amorphous HfO$_{2}$ surface bearing 6.7 OH groups per nm², reaction Mo(PhEt)2 → Mo(PhEt)* + PhEt (Mo(PhEt)2 = bis(ethylbenzene)molybdenum), 1.19 nm² periodic slab model
functional: r²SCAN+rVV10
remark: this method missed its lab check on barriers; a lower path may exist; an approximate top, which may be no true saddle; crowded by its periodic images; its electronic state is in doubt; one patch of a glass that a learned potential made; the saddle covers only part of the step
activation energy from the adsorbed state: 2.14 eV
transition-state level, with the zero of energy at the separated reactants: 0.74 eV